formula  space group  case  theory  result  lab value
Ta4Mo3Ir  Pmmm  (001) surface  r2SCAN  surface energy 2.75 J m-2  -
HfO2  Pca21  interstitial P  r²SCAN, against HSE06's band edges  donor ionization energy 2.36 eV; acceptor ionization energy 3.72 eV; min(ET − EV, EC − ET) for the deepest defect level 2.65 eV  -
Sn(PO4)F  C2/c  -  HSE06  calculated energy band gap 5.05 eV  -
HfNb2C2  Immm  (001) surface plane  r2SCAN  surface energy 2.91 J m-2  -
La16IrSi11  P-4  -  r2SCAN  cell volume per atom 28.9 Å³/atom  -
Y2MgSe4  Fd-3m  -  r²SCAN+rVV10  formation energy per atom -1.98 eV per atom  -
potassium manganate (K2MnO4)  Pnma  -  r2SCAN  mass per unit volume 2.86 g/cm3; decomposition energy ΔEd (compound minus competing phases) -30 meV per atom; crystal binding energy relative to isolated atoms 4.15 eV per atom  density = 2.8 g/cm³ (296 K)
LiCu2SbS4  I-42m  -  DD-r²SCANH with spin-orbit coupling  Eg^dir − Eg (DD-r2SCANH) 0.00 eV  -
stannite Cu2CdSnSe4  I-42m  -  the study of doping limits (r²SCAN, against HSE06's band edges)  n-type Fermi-level limit below EC -0.04 eV; p-type pinning energy relative to the VBM 0.16 eV  -
lanthanum copper oxyselenide (LaCuOSe)  P4/nmm  -  HSE06  formation energy per atom -2.20 eV per atom  -
CaCu2V2O8  P21/c  (001) surface plane  r2SCAN  ionization energy 5.51 eV  -
Al2GeS  I-42d  -  r²SCAN+rVV10  magnetic moment per atom 0.00 μB/atom  -
In31MoTe16Se32  Cm  -  r²SCAN+rVV10  bulk modulus 18 GPa  -
ZrNbGe  Pnma  (103) surface plane  r2SCAN  work function Φ 4.01 eV  -
Ta3Al2C  P4132  -  PBEsol  shear modulus μ 131 GPa; E-modulus 327 GPa  -
Ir3Ge  I4/mcm  (112) surface plane  r2SCAN  surface energy 2.44 J m-2  -
MgNi2Sb  Fm-3m  -  LDA  magnetic moment per atom 0.00 μB/atom  -
ZrWTc2  Fm-3m  -  r2SCAN  bulk modulus 251 GPa  -
Cr6CN2  P-31m  -  r2SCAN  elongation of the equilibrium crystal shape 1.01; ECS flatness 1; relative area of the most exposed facet family in the Wulff construction 36 %; average surface energy of the equilibrium crystal shape 2.09 J m-2; nanoparticle formation energy (size 5 nm) -0.120 eV per atom; sphericity of the Wulff shape 0.95  -
sillenite Bi12GeO20  -  -  HSE06  calculated lowest direct bandgap 3.97 eV; calculated electronic band gap Eg with SOC included 3.28 eV  optical gap = 3.0 eV (absorption edge, approximate)
zincblende gallium antimonide  -  (110) surface plane  HSE06, as a correction to r²SCAN+rVV10  ionisation potential at the HSE06 level 4.74 eV; electron affinity χ of the lowest-energy surface calculated with HSE06 3.63 eV  ionisation energy = 4.76 eV (single crystal, (110) face, photoelectric threshold), electron affinity = 4.06 eV (single crystal, (110) face, photoelectric threshold minus gap)
C5H7ON3S·3H2O  P-1  B substitutional on C (B_{C})  r²SCAN+rVV10, against HSE06's band edges  donor ionization energy 3.96 eV; acceptor ionization energy 1.54 eV; min(ET − EV, EC − ET) for the deepest defect level 1.54 eV; defect-related photoluminescence (PL) peak energy 2.10 eV; classical capture barrier height in the configuration coordinate diagram 1.98 eV  -
zinc peroxide (ZnO2)  Pa-3  -  HSE06  calculated lowest direct bandgap 4.60 eV  -
Sc3Ge2  P4/mbm  (211) surface plane  r2SCAN  ΔE_ads of undissociated NH3 at the r²SCAN level -1.43 eV  -